{"compound": "ordered Mg0.25Zn0.75Se", "space_group": "P-43m", "system": "iodine-on-selenium substitution, an ordered alloy, in the growth that favours it most, with chemical potentials relative to the elements of -1.22 eV for I and -1.7 eV for Se", "method": "r2SCAN with HSE06 band edges", "remark": "not converged with the cell's size; not checked against measurements", "charge-state +1 formation energy (E_F at the VB maximum) [eV]": -1.06, "formation energy for E_F in the middle of the band gap [eV]": 0.26}
{"compound": "HfZrO4", "space_group": "P-1", "system": "Sc on Zr's site, an ordered alloy, in the growth that favours it most, with chemical potentials relative to the elements of -8.01 eV for Sc and -9.04 eV for Zr", "method": "r2SCAN with HSE06 band edges + a polaron self-interaction correction", "remark": "not checked against measurements", "charge-state 0 formation energy (E_F at the VB maximum) [eV]": 1.68}
{"compound": "tetragonal BaTiO3", "space_group": "P4mm", "system": "Ce on Ba's site, in the growth that favours it most, with chemical potentials relative to the elements of -3.38 eV for Ce and -2.64 eV for Ba", "method": "r2SCAN with HSE06 band edges", "remark": "the perfect host is probably unstable at 0 K; not checked against measurements", "charge-state +2 formation energy (E_F at the VB maximum) [eV]": -5.23, "charge-state +1 formation energy (E_F at the VB maximum) [eV]": -3.31, "formation energy for E_F in the middle of the band gap [eV]": -1.92}
{"compound": "GaAlSb2", "space_group": "P-4m2", "system": "interstitial K, an ordered alloy, in the growth that favours it most, with chemical potentials relative to the elements of -1.03 eV for K", "method": "r2SCAN+rVV10 with HSE06 band edges", "remark": "a lower state may be missing; not checked against measurements", "charge-state +1 formation energy (E_F at the VB maximum) [eV]": 1.59, "formation energy for E_F in the middle of the band gap [eV]": 2.13}
{"compound": "orthorhombic antimony selenide", "space_group": "Pnma", "system": "boron at an interstitial site, in the growth that favours it most, with chemical potentials relative to the elements of -0.08 eV for B", "method": "r2SCAN+rVV10 with HSE06 band edges", "remark": "a lower state may be missing; not checked against measurements", "charge-state +3 formation energy (E_F at the VB maximum) [eV]": -0.82, "charge-state +2 formation energy (E_F at the VB maximum) [eV]": -0.05, "charge-state +1 formation energy (E_F at the VB maximum) [eV]": 0.21, "charge-state -1 formation energy (E_F at the VB maximum) [eV]": 2.60, "formation energy for E_F in the middle of the band gap [eV]": 0.91}
{"compound": "MgZnO2", "space_group": "Pmc21", "system": "Au on Mg's site, an ordered alloy, with the pure elements as reservoirs", "method": "HSE06", "remark": "not converged with the cell's size; not checked against measurements", "charge-state +2 formation energy (E_F at the VB maximum) [eV]": 5.72}
{"compound": "ordered In0.5Al0.5P", "space_group": "P-4m2", "system": "silver-on-aluminum substitution, in the growth that favours it most, with chemical potentials relative to the elements of 0 eV for Ag and -1.42 eV for Al", "method": "r2SCAN with HSE06 band edges", "remark": "not converged with the cell's size; not checked against measurements", "charge-state +1 formation energy (E_F at the VB maximum) [eV]": 1.98}
{"compound": "ordered Mg0.125Zn0.875Se", "space_group": "F-43m", "system": "sulfur-on-selenium substitution, an ordered alloy, on the 16e site with 3 Zn + 1 Mg neighbours at a mean 2.47 Å, in the growth that favours it most, with chemical potentials relative to the elements of -2.11 eV for S and -1.7 eV for Se", "method": "r2SCAN with HSE06 band edges", "remark": "not checked against measurements", "charge-state 0 formation energy (E_F at the VB maximum) [eV]": 0.14, "formation energy for E_F in the middle of the band gap [eV]": 0.14}
{"compound": "galena (lead sulfide)", "space_group": "Fm-3m", "system": "silicon-on-lead substitution, in the growth that favours it most, with chemical potentials relative to the elements of 0 eV for Si and -0.06 eV for Pb", "method": "r2SCAN+rVV10 with HSE06 band edges + a hydrogenic model with r2SCAN's band mass", "remark": "not checked against measurements", "charge-state +1 formation energy (E_F at the VB maximum) [eV]": 0.83, "charge-state 0 formation energy (E_F at the VB maximum) [eV]": 1.63}
{"compound": "zircon (ZrSiO4)", "system": "tungsten-on-zirconium substitution, in the growth that favours it most, with chemical potentials relative to the elements of -0.04 eV for W and -5.22 eV for Zr", "method": "r2SCAN with HSE06 band edges", "remark": "not checked against measurements", "charge-state +2 formation energy (E_F at the VB maximum) [eV]": -4.57, "charge-state +1 formation energy (E_F at the VB maximum) [eV]": -1.90, "charge-state 0 formation energy (E_F at the VB maximum) [eV]": 2.10, "charge-state -1 formation energy (E_F at the VB maximum) [eV]": 8.03, "charge-state -2 formation energy (E_F at the VB maximum) [eV]": 14.67, "formation energy for E_F in the middle of the band gap [eV]": 1.33}
{"compound": "2H-molybdenum disulfide", "space_group": "P63/mmc", "system": "carbon-on-molybdenum substitution, in the growth that favours it most, with chemical potentials relative to the elements of 0 eV for C and -2.97 eV for Mo", "method": "r2SCAN+rVV10 with HSE06 band edges", "remark": "not checked against measurements", "charge-state +1 formation energy (E_F at the VB maximum) [eV]": 4.94}
{"compound": "ordered Sc0.125Al0.875N", "space_group": "Cm", "system": "potassium at an interstitial site, an ordered alloy, in the growth that favours it most, with chemical potentials relative to the elements of 0 eV for K", "method": "r2SCAN with HSE06 band edges", "remark": "a lower state may be missing; not converged with the cell's size; not checked against measurements", "charge-state +1 formation energy (E_F at the VB maximum) [eV]": 4.65, "formation energy for E_F in the middle of the band gap [eV]": 7.33}
{"compound": "α-germanium telluride", "system": "iridium-on-germanium substitution, in the growth that favours it most, with chemical potentials relative to the elements of -1.45 eV for Ir and -0.08 eV for Ge", "method": "r2SCAN+rVV10 with HSE06 band edges", "remark": "the defect may not keep this charge in a larger cell; not checked against measurements", "charge-state -4 formation energy (E_F at the VB maximum) [eV]": 4.51, "charge-state -5 formation energy (E_F at the VB maximum) [eV]": 5.53}
{"compound": "sphalerite (zinc sulfide)", "system": "phosphorus at an interstitial site, in the growth that favours it most, with chemical potentials relative to the elements of 0 eV for P", "method": "r2SCAN with HSE06 band edges", "remark": "a lower state may be missing; an unsure finite-size correction; not checked against measurements", "charge-state +3 formation energy (E_F at the VB maximum) [eV]": 1.42}
{"compound": "orthorhombic strontium bismuth tantalate", "space_group": "Cmc21", "system": "manganese-on-strontium substitution, in the growth that favours it most, with chemical potentials relative to the elements of -2.02 eV for Mn and -5.01 eV for Sr", "method": "r2SCAN with HSE06 band edges", "remark": "a lower state may be missing; not checked against measurements", "charge-state +5 formation energy (E_F at the VB maximum) [eV]": -3.03}
{"compound": "antiferroelectric lead zirconate", "system": "bromine-on-oxygen substitution, on the 4f site with 2 Zr neighbours at a mean 2.05 Å, in the growth that favours it most, with chemical potentials relative to the elements of -1.92 eV for Br and -2.49 eV for O", "method": "r2SCAN with HSE06 band edges", "remark": "a lower state may be missing; not converged with the cell's size; not checked against measurements", "charge-state +1 formation energy (E_F at the VB maximum) [eV]": 0.82, "charge-state -1 formation energy (E_F at the VB maximum) [eV]": 7.98, "formation energy for E_F in the middle of the band gap [eV]": 2.74}
{"compound": "2H-tungsten diselenide", "system": "molybdenum at an interstitial site, with the pure elements as reservoirs", "method": "HSE06", "remark": "a lower state may be missing; a hybrid suits this metal reservoir poorly; not checked against measurements", "charge-state -1 formation energy (E_F at the VB maximum) [eV]": 6.64}
{"compound": "ordered Ga0.25Al0.75P", "space_group": "P-43m", "system": "carbon at an interstitial site, an ordered alloy, with the pure elements as reservoirs", "method": "HSE06", "remark": "a lower state may be missing; not checked against measurements", "charge-state -2 formation energy (E_F at the VB maximum) [eV]": 8.29}
{"compound": "rocksalt lead selenide", "space_group": "Fm-3m", "system": "boron-on-lead substitution, in the growth that favours it most, with chemical potentials relative to the elements of -0.15 eV for B and -1.01 eV for Pb", "method": "r2SCAN+rVV10 with HSE06 band edges + a hydrogenic model with r2SCAN's band mass", "remark": "not checked against measurements", "charge-state 0 formation energy (E_F at the VB maximum) [eV]": 1.94}